First-principles data

With PBEsol, we obtain for Sc2GaN3 in I4/mmm (remark: without LO-TO splitting) a highest-frequency Γ mode without LO–TO splitting of 647 cm⁻¹. With r2SCAN, we obtain for Cd2Sc3InO8 in R-3m a static relative permittivity of 13.9. With PBEsol, we obtain for O₂Sc₂Se in P3̄m1 a Θ_D (elastic) of 543.5 K. With HSE06, we obtain for the barium lanthanum indium nitride BaLa₂InN in P4/mmm a near-Fermi-level density of states (DOS, window half-width ≈ 0.2 eV) of 0.469 states/eV per atom, a shear modulus (VRH average) of 34.75 GPa, a VRH Young's modulus of 86.11 GPa, a C11 of 102.7 GPa, a C12 of 47.69 GPa and a C13 of 23.51 GPa.